Ca2CuO2I (R-3m, #166) by M06 → calculated band gap E_g 4.18 eV
TiVMo2N2 (Imm2, #44) by PET-OMAD-S (machine-learned potential) → isotropic shear modulus μ (Hill approximation) 119.8 GPa, Young's modulus (Voigt–Reuss–Hill average) 307.6 GPa, Poisson's ratio (Voigt–Reuss–Hill average) 0.284, v_L (polycrystal) 7.127 km s⁻¹, polycrystalline transverse sound velocity 3.915 km s⁻¹, Debye temperature from elastic constants 579.2 K
ScYN2 (Cmmm, #65), in the ScInN2 lattice by DFT-LDA → electronic density of states near the Fermi level (within about 0.4 eV) 0.062 states/eV per atom
ScIr3Al2 (P4/mmm, #123) by vdW-DF-C09 → formation energy per atom -1.00 eV/atom